Formula; Case; Functional; Remark; Principal ¹¹B hyperfine coupling constant of smallest magnitude [MHz]; Intermediate-magnitude principal value of the ¹¹B hyperfine tensor [MHz]; ¹¹B principal hyperfine component Azz (largest in magnitude) [MHz]; Core spin-polarisation contribution to the ¹¹B Fermi contact term [MHz]
c-BN; carbon–vacancy defect pair (C_B–v_B), charge 0, spin 1, about Cs symmetry, nucleus: B with 4 N at 1.51 to 1.58 Å, 1.51 Å from the atom with the most spin; HSE06; in a test radical the isotropic part was over 25% off the all-electron value; -6.25; -9.35; -10.1; 0.93